Calculated properties

crystal	case	method	remark	result
the gas-phase dissociation SiEtCl2 → SiEtCl + Cl	-	PBE0-D3(BJ)//ωB97X-D3(BJ)	not checked against measurements	bond dissociation energy at 0 K 3.56 eV
N2H4/Ru(10-15)	-	detailed balance with unit sticking on RPBE//rev-vdW-DF2	the same calculation in rev-vdW-DF2 missed its lab check on binding energies	log10 k_des (s⁻¹) at 200 °C 5.0; log10 k_des (s⁻¹) at 300 °C 7.0; log10 k_des (s⁻¹) at 400 °C 8.4
SiGe oxide etching by acid hydrolysis with H3O⁺(aq) (cluster Si(OH)3-OGe(OH)3, Si-O bond broken)	3 additional explicit water molecules, 1 M etchant, associative mechanism	B3LYP-D4/C-PCM	this method missed its lab check; probably too high, as the hydronium must stay beside the bond	G(top) − G(bottom) at 25 °C for the two points that set the ωB97M-V barrier 85.7 kJ mol⁻¹
Ga–O bond cleavage in Ga(OH)2(H2O)-OGa(OH)2(H2O) (a cluster model of Ga2O3) by NH3 in aqueous solution	with 3 extra explicit water molecules and 1 M etchant, route where the new group first attaches to the metal	ωB97M-V/C-PCM//B3LYP-D4	this method missed its lab check; includes the metal's uptake of water; the metal may hold too few waters; forms with a further bridge, which can be much lower, were left out	Gibbs energy change ΔG for forming the prereaction complex from the separated reactants at 25 °C -36.1 kJ mol⁻¹; free energy of the Ga–N bond-forming transition state TS1 relative to the isolated reactants at 25 °C 4.1 kJ mol⁻¹; relative free energy of the pre-cleavage intermediate carrying a new non-aqua ligand on the metal (25 °C, sum of isolated reactants set to zero) -22.2 kJ mol⁻¹; ΔG of TS2 vs. separated reactants (Ga–O cleavage, 25 °C) 4.3 kJ mol⁻¹; Gibbs free energy of the product complex relative to the separated reactants at 25 °C -12.7 kJ mol⁻¹